First-principles data

DFT (r2SCAN) run on wurtzite-structure CdS (P6₃mc) with an Ga concentration of 1.2×10²¹ cm⁻³, i.e. 6.25% of the Cd replaced, neutral dopants in a periodic supercell, undoped r2SCAN+rVV10 lattice parameters (remark: not checked against measurements) finished: spin–orbit coupling (SOC) contribution to the Fermi level position above the conduction band bottom for rigid-band filling of the pure host to the same electron density = -0.002 eV
r²SCAN on r²SCAN+rVV10 geometries run on 2H-WSe2 (space group P63/mmc) with P replacing 2.08% of the Se atoms (6.7×10²⁰ cm⁻³), bulk layered structure, superlattice of neutral dopant atoms, dopant-free r2SCAN+rVV10 cell parameters (remark: not checked against measurements) finished: spin–orbit coupling (SOC) contribution to the depth of E_F below the valence band top for the pure host with rigid bands at the same hole density = -0.056 eV
r²SCAN on r²SCAN+rVV10 geometries run on 2H-WS2 (space group P63/mmc) with Sb replacing 1% of the S atoms (3.7×10²⁰ cm⁻³), bulk layered structure, superlattice of neutral dopant atoms, dopant-free r2SCAN+rVV10 cell parameters (remark: not checked against measurements) finished: spin–orbit coupling (SOC) contribution to the depth of E_F below the valence band top for the pure host with rigid bands at the same hole density = -0.001 eV
DFT (r2SCAN) run on MgZnO2(Pmc21):Sb_Mg 6.25%, 1.3×10²¹ cm⁻³, ordered alloy, periodic array of neutral dopants, at the undoped r2SCAN lattice, site symmetry m (remark: not checked against measurements; another form is close in energy, and other methods may prefer it) finished: spin–orbit coupling (SOC) contribution to the Fermi level position above the conduction band bottom for rigid-band filling of the pure host to the same electron density = 0.000 eV
DFT (r2SCAN) run on magnesium-doped BAs (F-43m) with a dopant concentration of 5.7×10²⁰ atoms/cm³ (1.56% of the boron replaced), periodic dopants in charge state q = 0, undoped lattice parameters from r2SCAN (remark: not checked against measurements) finished: spin–orbit coupling (SOC) contribution to the depth of E_F below the valence band top for the pure host with rigid bands at the same hole density = 0.062 eV
DFT (r2SCAN) run on MgZnO2(Pmc21):In_Mg 6.25%, 1.3×10²¹ cm⁻³, ordered alloy, periodic dopants in charge state q = 0, undoped lattice parameters from r2SCAN (remark: not checked against measurements) finished: spin–orbit coupling (SOC) contribution to the Fermi level position above the conduction band bottom for rigid-band filling of the pure host to the same electron density = 0.000 eV
DFT (r2SCAN) run on phosphorus-doped CdTe (F-43m) with a dopant concentration of 4.5×10²⁰ atoms/cm³ (3.12% of the tellurium replaced), neutral dopants in a periodic supercell, undoped r2SCAN+rVV10 lattice parameters (remark: not checked against measurements) finished: spin–orbit coupling (SOC) contribution to the depth of E_F below the valence band top for the pure host with rigid bands at the same hole density = 0.107 eV
DFT (r2SCAN) run on SiGe (space group F-43m) doped with 7.3×10²⁰ cm⁻³ V occupying 3.12% of the Si sublattice, ordered alloy, periodic dopants in charge state q = 0, undoped lattice parameters from r2SCAN (remark: not checked against measurements) finished: spin–orbit coupling (SOC) contribution to the depth of E_F below the valence band top for the pure host with rigid bands at the same hole density = 0.055 eV